formula	space group	method	K_0 [GPa]
NaMg3(HAsO4)2(AsO4)	C2/c	DFT (r2SCAN)	99
ScCo4Ge6	I-42m	DFT (r2SCAN)	148